DFT results

At the r²SCAN+rVV10 level, rhombohedral SrTi4O8 (R-3m) shows an electronic DOS in a window of about ±0.4 eV centered on the Fermi energy of 0.565 states/eV per atom.
At the r²SCAN level, a neutral phosphorus interstitial (P_i) in trigonal Y2Pd6P3 (P31m) (periodic cell with 33 atoms) shows an electronic DOS in a window of about ±0.4 eV centered on the Fermi energy of 0.390 states/eV per atom.
According to optB86b-vdW, molybdenum replacing vanadium (Mo_V) in cubic VRuRhZn (F-43m) (1 out of 8) has an electronic DOS in a window of about ±0.4 eV centered on the Fermi energy of 0.715 states/eV per atom.
At the LAK level, tetragonal Nb14MoRh (P4/mmm) shows an electronic DOS in a window of about ±0.4 eV centered on the Fermi energy of 1.013 states/eV per atom.